Calculated properties

1. (0001) face of alpha-quartz SiO<sub>2</sub> bearing 9.7 geminal silanols per square nanometer, etch step (*O)SiF3 + HCl(g) + H2O(g) → *OH + H2O(g) + SiClF3(g) (HCl breaking the last Si-O back bond, with H2O as the proton's relay; once the site has reacted with 1 HF), computational cell spanning 1.44 nm² in the surface plane: HSE06-D3(BJ)//r²SCAN+rVV10 with a ωB97M-V cluster correction (remark: r2SCAN+rVV10 missed its lab check on barriers; a better way to the gas may need less; a proton is already shared or passed in the adsorbed state) overall activation barrier including desorption (largest uphill energy difference from any state to a later one) 1.62 eV